Simulation summary

* Zr3PtNiAgAl3 (No. 174): HSE06 theoretical band gap 0.00 eV
* BaSrRhH5 (No. 44), ε_[100] = -1.2%, uniaxial: PBEsol electron band mass 0.66 m_0
* KVCl6 (No. 216): SevenNet-0 (machine-learned potential) enthalpy of formation -1.35 eV/atom
* Hg2Zn2STe3 (No. 160): Stillinger-Weber (force field) bulk modulus B_0 52 GPa
* WHfS2Se2 (No. 156): rev-vdW-DF2 average volume per atom 21.3 Å³ per atom
* Fr3RbBrCl3 (Amm2): mBEEF electron band mass 0.40 m_0
* CoSeS (No. 31), FM ordering: HSE06 density of states N(E) averaged over approximately E_F ± 0.4 eV 0.199 states/eV per atom, spin polarization near E_F 99.40 %, largest single-site spin moment (m_max) 1.182 μB
* ScAg3As2O8 (No. 12), (100) in-plane biaxial strain of +1.6%: HSE06 unit-cell edge length a 8.981 Å, lattice parameter b 5.876 Å, length of lattice vector c 7.369 Å, calculated density 5.537 g/cm^3, average distance from each atom to its closest neighbor 1.844 Å, min. Sc–1NN distance 2.081 Å
* VW3 (No. 71), (010) in-plane biaxial strain of -2.4%: PBEsol density of states N(E) averaged over approximately E_F ± 0.2 eV 0.410 states/eV per atom, average v_F 7.259 10⁵ m/s, strain-induced change in total energy 27.94 meV/atom, direction-averaged in-plane stress σ_ip (positive for tension) -12.88 GPa
* BaMoS3 (No. 221): PBEsol minimum optical phonon frequency ω_min at the Γ point (imaginary modes negative) 62.54 cm-1
* Zr4Fe2Pt2SbAs3 (No. 5): PBEsol+DMFT maximum long-time d-shell magnetic moment in the paramagnetic phase 0.000 μB, largest instantaneous d-shell moment m_inst 1.677 μB
* ZrRuIr2 (No. 123): PBEsol minimum optical phonon frequency ω_min at the Γ point (imaginary modes negative) 131.4 cm-1